Compound & Symmetry & Method & Result \\
\hline
YMoFe & R-3m & r2SCAN & shortest Fe–Fe distance 2.55 Å; shortest Mo–Mo distance 2.64 Å; Mo–Fe nearest-neighbor distance 2.79 Å; Y–Fe nearest-neighbor distance 3.09 Å \\
orthorhombic Fe2NiRuP2 & Pmc21, no. 26 & r2SCAN & Fe–P nearest-neighbor distance 2.16 Å; Ni–P nearest-neighbor distance 2.21 Å; Ru–P nearest-neighbor distance 2.31 Å \\